Calculated properties

C solute atom at the [1-10]-axis Σ3 symmetric tilt CSL boundary on the (112) plane of bcc Ta, one solute atom per 0.80 nm²
functional: DFT-r2SCAN
remark: this method missed its lab check
segregation energy from an interstitial site in bulk Ta (negative if bound) (most stable site): -0.49 eV